PBEsol predicts that aluminum oxide (Al2O3) (#167) (corundum structure, uniaxial tension along [10-11], all other stress components relaxed) (remark: the same calculation in r2SCAN missed its lab check) has an ideal tensile strength (first peak of the true stress) of 31.2 GPa.